Simulation summary

scalar-relativistic MP2 predicts that an isolated pair of neutral Be and Ca atoms (lowest electronic state found, relative to the separate atoms) (remark: not checked against measurements) has a two-body interaction energy at 2.2 Å separation of 1.656 eV and a two-body interaction energy at 2.4 Å separation of 1.070 eV.
rev-vdW-DF2//r²SCAN+rVV10 gives the reaction H2O(g) → O(surface) + H2(g) on initially clean W(110) after adsorption of 14.2 O atoms per nm² (simulation cell with a 0.85 nm² cross-section parallel to the surface) (remark: r2SCAN+rVV10 missed its lab check) an average reaction energy from zero to this coverage of -1.64 eV.
rev-vdW-DF2//r²SCAN+rVV10 gives the reaction Ru(tmm)(CO)3 → Ru(tmm)(CO)2* + CO* (Ru(tmm)(CO)3 = tricarbonyl(trimethylenemethane)ruthenium) at a full inhibitor layer of ethanethiol (bound by EtSH → C2H5S* + ½ H2; 5.0 per nm²), less one molecule per cell, on bare TiN(100) (1.78 nm² cell) (remark: not checked against measurements) a reaction energy with the products still adsorbed, referenced to the separated reactants of -0.07 eV.
transition-state theory on r²SCAN+rVV10 gives bis(ethylcyclopentadienyl)ruthenium adsorbed on a full inhibitor layer of butylphosphonic acid (bound by BuPO3H2 + OH* → PC4H10O3* + H2O; 5.4 per nm²) on amorphous Al2O3 with 7.2 OH per nm² (1.11 nm² cell, gas at 10 Pa) (remark: not checked against measurements; one patch of a glass that a learned potential made; the reference layer relaxed to a lower form; the slab has a lower form; with estimated vibrations) a log10 of the equilibrium fractional coverage of the molecular (non-dissociated) precursor state at 250 °C, ignoring its reactions of -8.1.
binary-encounter-Bethe (BEB) theory on Hartree-Fock orbitals with an ωB97M-V threshold predicts that gaseous WF3Cl2 (name: dichlorotrifluorotungsten) (remark: not checked against measurements; Hartree-Fock's electronic state may differ from DFT's) has a total electron impact ionisation cross-section at 70 eV of 11.4 Å², a total electron impact ionisation cross-section at 100 eV of 11.7 Å², a total electron impact ionisation cross-section at 200 eV of 10.0 Å², a total electron impact ionisation cross-section at 500 eV of 6.30 Å² and a total electron impact ionisation cross-section at 1000 eV of 3.93 Å².
r²SCAN+rVV10 predicts that a freestanding ZrO₂ membrane with (211) faces and 5 cation layers, derived from the antipolar orthorhombic Pbca polymorph (Miller indices based on a 10.1 × 5.3 × 5.1 Å unit cell, relaxed in-plane lattice constants, areas taken before relaxation, unpassivated) (remark: not checked against measurements) has an ECN of cation layer 1 from each surface, averaged over the two sides of 5.7, an ECN of cation layer 2 from each surface, averaged over the two sides of 6.8 and an ECN of cation layer 3 from each surface, averaged over the two sides of 6.8.
B2GP-PLYP-D3(BJ)//ωB97X-D3(BJ) predicts that the gas-phase dissociative ionization e⁻ + AlBr3(NHMe2) → AlBr2(NHMe2) + Br⁺ + 2 e⁻ (remark: not checked against measurements) has a reaction threshold energy from thermochemistry at 0 K of 16.28 eV.
HSE06 ΔSCF gives a Si atom (bonded to 3 C at 1.84 to 1.85 Å; 2.0 Å from the defect's centre; 2.1 Å into the 4H-SiC from the interface) at a C vacancy (charge +2; 3.8 Å into the 4H-SiC from the interface) in a stack of SiO₂ film on (11-20)-oriented 4H-SiC (remark: atoms' shifts narrowly missed their lab check; one small model of the interface; the frozen core made Si's shifts 12% too large in test molecules) a Si 2p core-level shift relative to the same atom in the defect-free structure of 1.18 eV.
r²SCAN+rVV10//rev-vdW-DF2 gives the surface reaction CH₂NCH_ads → CHNCH_ads + H_ads on CoAl(110), Al/Co termination (remark: not checked against measurements; the slab's lower magnetic state isn't used) a ΔE_r (each adsorbed species calculated separately) of 0.03 eV.
RPBE + transition-state theory with r²SCAN vibrations predicts that the Si adatom on the Si-terminated C54 TiSi₂(011) surface (top atoms shifted to the lowest form found in the cut's own cell, with a the shortest axis and c the longest) (remark: the same calculation in r2SCAN missed its lab check on pure metals' adatoms; its lowest form is Si vacancy plus 2 × Si adatom; a lower path may exist; this form of the face wouldn't be stable in equilibrium) has a log10 of the single-defect diffusivity transverse to [-100] in cm² s⁻¹ at 300 °C of -9.7.
PBEsol ΔSCF on r²SCAN+rVV10 geometries gives a surface Zn atom (bonded to 3 O, and to N of the adsorbate; 1.5 Å below the adsorbate-free surface's top heavy atom; one of 2 alike) beside intact adsorbed SiMe2(NMe2)2 on bare a-InGaZnO₄ (coverage = 0.86/nm2) (remark: its lab check passed, but had no case like this; one small patch, and a learned potential made the glass) a binding energy offset of the zinc 2p3/2 photoemission peak from the substrate's own peak of 0.32 eV.
hybrid DFT (HSE06) predicts that Mg on Si's site next to interstitial H in alpha-quartz SiO2 (P3221) (net spin 0 μB at charge +1 and 1 μB at charge 0, in a metastable form at charge 0) (remark: it has rearranged away from the named sites; a lower electronic state was found; one vibration describes it poorly; from an extrapolated curve; such barriers missed their lab check, and real ones can be far lower) has a classical electron trapping barrier from configuration-coordinate potential energy curves, defect charge +1 before capture of 0.12 eV.
ωB97M-V//ωB97X-D3(BJ) gives the precursor complex for the gas-phase SiH(CH₃)₃ + SiHCl → CH₃Si(CH₃)₂SiH₂Cl insertion (S = 0) (remark: not checked against measurements) an enthalpy change from the free reactants at 298 K of -39.5 kJ mol⁻¹.
hybrid DFT (HSE06) gives Mo replacing W (Mo(W)) in 2H-tungsten diselenide (chemical potentials referenced to the elemental phases) (remark: a hybrid suits this metal reservoir poorly; not checked against measurements) a defect formation energy at mid-gap of -0.39 eV, a thermodynamically stable charge state at E_F = E_VBM + E_g/2 of 0.00 e and a defect formation energy at the valence band maximum (q = 0) of -0.39 eV.
ωB97X-D3(BJ) predicts that the gas-phase addition pathway from RuOF₄ + H₂ to RuH(OH)F₄ has a Ru partial charge in the first reactant (Hirshfeld scheme) of 1.00 e, a reactive hydrogen–hydrogen bond length in the second reactant of 0.76 Å and a Mayer bond order for the H-H bond of the second reactant that undergoes reaction of 1.00.
ωB97M-V//ωB97X-D3(BJ) gives the gas-phase dissociation SiPh(OMe)2⁻ → SiPh(OMe) + OCH3⁻ (remark: not checked against measurements) a D(0 K) of 3.16 eV.